Computed values

compound & space group & case & functional & remark & axial hyperfine parameter b for platinum-195 (defined by A∥ = a + 2b) [MHz] \\
\hline
MgO (magnesium monoxide) & - & platinum-on-magnesium substitution, charge -1, spin 1/2, about D4h symmetry, nucleus: Pt with 6 O at 2.24 to 2.45 Å, part of the defect and with the most spin & PBEsol on HSE06 geometries & transition-metal guests' couplings missed their lab check; the orbital term is left out, and may be large & -295 \\
GaN (gallium mononitride) & - & platinum-on-gallium substitution, charge -1, spin 1, about C3v symmetry, nucleus: Pt with 4 N at 2.09 to 2.18 Å, part of the defect and with the most spin & PBEsol on HSE06 geometries & transition-metal guests' couplings missed their lab check; the orbital term is left out, and may be large & -82.0 \\
4H-carborundum & P6$_3$mc & platinum-on-silicon substitution, 4H polytype, charge 0, spin 1, on the hexagonal site of Si, about Cs symmetry, nucleus: Pt with 4 C at 2.03 to 2.09 Å, part of the defect and with the most spin & DD-PBE0 on HSE06 geometries & transition-metal guests' couplings missed their lab check; the ground state is unsure; the orbital term is left out, and may be large & -139 \\